Computed values

HfZr2TiO8 (P-42m)
functional: DFT-PBEsol
static dielectric constant: 31

La6Cu2SiGeSe14 (P3), -2.4% axial strain in the [1-100] direction
functional: DFT-PBEsol
lowest optical phonon frequency at Γ (imaginary shown as negative): 43.31 cm⁻¹

AgGaSSe (I2_12_12_1)
functional: DFT-PBEsol
remark: without LO-TO splitting
highest optical phonon frequency at Γ: 334 cm⁻¹

BaIrO2 (Cmcm)
functional: DFT (LDA)
calculated band gap: 0.0 eV

Ti2Rh2BiAs (P-4m2)
functional: PET-OMAD-S (machine-learned potential)
bulk modulus: 149 GPa

Sn2CN4 (Aea2), +1.2% axial strain in the [001] direction
functional: DFT (r2SCAN)
maximum distance from N to its first-shell neighbors: 2.044 Å
avg. transverse strain ε_T: -0.107 %

Li2HfBr6 (P-31m)
functional: PET-OMAD-S+D3(BJ) (machine-learned potential)
enthalpy of formation: -1.7 eV atom⁻¹

SrNiRuSiGe (C2221)
functional: DFT (r2SCAN)
enthalpy of formation: -0.6 eV atom⁻¹

CaMg2NAs (P4/mmm)
functional: DFT (r2SCAN)
hole effective mass (harmonic mean over directions): 0.172 m_e
50th-percentile optical transition energy: 3.811 eV

CuAl5O8 (F-43m)
functional: DFT (r2SCAN)
enthalpy of formation: -2.9 eV atom⁻¹

Sn3Ge3Se2Te4 (Cm), at 6 GPa
functional: PBE0
calculated band gap: 0.5 eV

FeRuB2 (Imm2)
functional: DFT-PBEsol
enthalpy of formation: -0.3 eV atom⁻¹